With DFT-PBEsol, we obtain for cubic ordered PtAl₀.₇₅Ga₀.₂₅ (space group Im-3m) a density of states within about 0.4 eV of the Fermi energy of 0.354 states/eV per atom and a highest Γ-point phonon frequency of the simulation cell of 277.3 cm^-1.

Calculations on wurtzite aluminium phosphide (space group P6₃mc) with PBEsol on HSE06 bands + SOC yield a mean mobility of electrons over crystal directions at 300 K of 320.2 cm²/(V s), an in-plane (basal) electron mobility at 300 K of 416.5 cm²/(V s), a 300 K electron mobility along the crystallographic c-axis of 127.6 cm²/(V s), an isotropically averaged hole mobility (T = 300 K) of 106.7 cm²/(V s), a 300 K ab-plane hole mobility μh of 118.4 cm²/(V s) and a hole mobility along the c axis at 300 K of 83.36 cm²/(V s). When AlP (phase not stated) is measured, the electron mobility is 80 cm²/(V s) (300 K, Hall mobility, relatively pure samples) and the electron mobility is 80 cm²/(V s) (300 K, maximum (intrinsic or purest) value). When AlP (zincblende, F-43m) is measured, the electron mobility is 80 cm²/(V s) (300 K, high-purity).

With Hartree-Fock, we obtain for MgGeAs2 (space group I-42d) (at 3 GPa) (remark: without LO-TO splitting) a highest-frequency Γ mode without LO–TO splitting of 323 cm^-1.

Calculations on SrHfPd2Al (space group I-4m2) with LAK yield a density of states within about 0.2 eV of the Fermi energy of 0.856 states/eV per atom.

With DFT-HSE06, we obtain for PbMnF6 (space group R-3) (on the lattice of PbReF6) (remark: doubtful) a computed electronic band gap of 4.3 eV.

With DFT-PBEsol, we obtain for tetragonal Fe₄PdPt₃ (space group I4/mmm) (remark: without LO-TO splitting) a highest-frequency Γ mode without LO–TO splitting of 258 cm^-1.

With evGW0@r2SCAN, we obtain for orthorhombic CsHO (space group Cmc2₁) a computed minimum vertical band gap of 6.517 eV.

Calculations on tetragonal AgCu₂VSe₄ (space group P-42m) with DFT-HSE06 (remark: without LO-TO splitting) yield a highest-frequency Γ mode without LO–TO splitting of 350 cm^-1.

Calculations on Zr2Pt3Al (space group R-3m) with DFT-PBEsol (remark: without LO-TO splitting) yield a highest-frequency Γ mode without LO–TO splitting of 386 cm^-1.

With PET-OMat-S (machine-learned potential), we obtain for CoPt3 (space group R-3m) a lowest zone-center optical phonon frequency (negative if imaginary) of 52.40 cm^-1.

Calculations on trigonal MgZn₅O₆ (space group P-3m1) (under 12 GPa) with DFT-HSE06 yield a computed electronic band gap of 3.5 eV.

Calculations on As4S7 (space group P-1) with rVV10 yield a lowest zone-center optical phonon frequency (negative if imaginary) of -88.32 cm^-1.

Calculations on monoclinic KLiTl₂O₂ (space group Cm) with r2SCAN+D3(BJ)-ATM (remark: without LO-TO splitting) yield a highest-frequency Γ mode without LO–TO splitting of 445 cm^-1.

With DFT-r2SCAN, we obtain for tetragonal Mo₂Ru (space group I4/mmm) a density of states within about 0.2 eV of the Fermi energy of 1.136 states/eV per atom, an average electron speed at the Fermi level of 4.313 10⁵ m/s, a direction-averaged Drude plasma frequency of 7.357 eV, an ωp (basal plane) of 7.717 eV, a Drude plasma frequency for light polarized along c of 6.580 eV and a ρ0λ averaged over transport directions of 5.054 10⁻¹⁶ Ω m².

Calculations on orthorhombic Ti₃Mo₂WGe₂Si (space group Amm2) with MACE-MPA-0 (machine-learned potential) yield a V/N of 16 Å3/atom.

Calculations on orthorhombic CaSnZnSb₂ (space group Cmc2₁) with DFT-HSE06 yield a density of states within about 0.2 eV of the Fermi energy of 0.080 states/eV per atom.